Simulation summary

The band of the wag of CH2 bonded to C and N (2 modes per cell) at the reacting site after the step O-H* + O-Hf(NEtMe)3* → (O)2Hf(NEtMe)2* + HNEtMe (earlier: Hf(NEtMe)4 binds at O-H and loses NEtMe as HNEtMe) on SiO₂ (amorphous, surface OH: 4.1 nm⁻²) (lateral cell size 1.5 nm²) was studied in PBEsol (remark: not checked against measurements; one small patch, and a learned potential made the glass; the product may have lower forms), where its surface-normal component of the infrared intensity per cell equals 10 km/mol.

The band of the rock of CH3 bonded to Si (the highest in wavenumber of 3 such; 3 modes per cell) at the reacting site after the step Si-H* + SiMe3(NMe2) → Si-SiMe3* + HNMe2 on Si(111), with one H on each top Si atom (1.2 nm² cell) was studied in PBEsol (remark: not checked against measurements; the product may have lower forms), where its surface-normal component of the infrared intensity per cell equals 67 km/mol.

Within PBEsol, the band of the symmetric N-H stretch of NH2 bonded to Si (one mode per cell) at the reacting site after the step N-H* + MoF6 → N-MoF5* + HF on β-Si₃N₄(0001) functionalized with NH₂ at 6.0/nm² and NH at 6.0/nm² (lateral cell size 1.5 nm²) (remark: not checked against measurements; the product may have lower forms; rough, from few k-points) is found to have an IR intensity per cell summed over both in-plane directions of 140 km/mol.